Simulation summary

crystal  symmetry  system  theory  density of states within about 0.4 eV of the Fermi level [states/eV per atom]
rock-salt HfC  Fm-3m  -  TM  0.147
rhombohedral Co8Ge5Si3  R3, no. 146  point defect Pd_Co (site 4 of 4), 1 in 16  HSE06  0.173
tetragonal Zn3Al  P4/mmm, no. 123  -  AM05  0.312
hexagonal CaNi3CuB  P6/mmm, no. 191  point defect Ag_Cu, 1 in 6  PBEsol  0.376